{"formula": "NbNdCa2O6", "sg": "R3", "case": "U: 5, valence: 3", "xc": "r2SCAN+U, with Nd³⁺ and U = 5 eV", "energy position of the topmost occupied 4f state from r²SCAN+U [eV]": -2.1, "energy position of the first unoccupied 4f state from r²SCAN+U [eV]": 5.0}